Computed values

r2SCAN gives a neutral Cu vacancy defect in triclinic BiCuBaTe3 in P-1 (36-atom cell) a mean outward shift of the defect site's first shell of neighbours of 0.064 Å and a largest shift of a host atom of 0.390 Å.